alpha-Al2O3, Ge_Al-F_O complex, charge +1, spin 1/2, about C1 symmetry, nucleus: O with 3 Al at 1.86 to 1.98 Å and 1 Ge at 2.09 Å, 2.09 Å from the atom with the most spin
functional: hybrid DFT (HSE06)
remark: this charge is never the stable one
smallest-magnitude principal value of the ¹⁷O hyperfine tensor: -42.9 MHz
oxygen-17 hyperfine interaction tensor eigenvalue with the middle absolute value: -43.1 MHz
¹⁷O A-tensor eigenvalue of largest magnitude: -83.5 MHz
core-polarization contribution to the ¹⁷O isotropic hyperfine coupling constant: 10.3 MHz